compound; case; theory; remark; result
vacuum-separated Hf₀.₅Zr₀.₅O₂ (101) slab containing 8 cation planes and constructed from the non-centrosymmetric orthorhombic structure (space group Pca2_1); polar axis c, Hf and Zr in alternate planes, at +3% biaxial strain, with 1 × (OH⁻ added on the positive face and H⁺ added on the negative face) per 39 Å² cell; one-shot HSE06 on r2SCAN+rVV10 orbitals and geometries; "this method missed its lab check; sensitive to the arrangement of H; the k-mesh can miss a band edge"; "ionisation energy from the bulk band edge (polarisation's positive face) 8.22 eV; E_vac − E_VBM(bulk) at the negative polar surface 6.56 eV"
substrate-free ZrO₂ film 8 cation layers thick, cut parallel to the (112) plane of the tetragonal P42/nmc crystal; bare slab, Miller indices for a 3.6 × 3.6 × 5.2 Å cell; one-shot HSE06 on r2SCAN+rVV10 orbitals and geometries; "not checked against measurements; it may have no barrier to the lower form; only metastable; the k-mesh can miss a band edge"; "mean IE of the two faces 6.32 eV; depth of the conduction band minimum below the vacuum level, averaged over both faces 1.19 eV; calculated band gap (counting any surface states) 5.1 eV"
vacuum-separated HfO₂ (100) slab containing 6 cation planes and constructed from the non-centrosymmetric orthorhombic structure (space group Pca2_1); polar c axis, +1.5% in-plane biaxial strain, unpassivated; r2SCAN+rVV10; "the same calculation in HSE06 missed its lab check; it may have no barrier to the lower form; only metastable; the k-mesh can miss a band edge"; bulk-referenced ionization potential (average of the two surfaces) 7.94 eV